Calculated properties

Within PET-MAD-S 1.6 (machine-learned potential), Pb3Sn2Se4Te (R3m) is found to have an energy of formation of -0.54 eV per atom.

the Na4OI2 (100) surface (I4/mmm) (11.6 Å slab) was studied in HSE06 hybrid DFT, where its computed smallest direct gap equals 3.303 eV.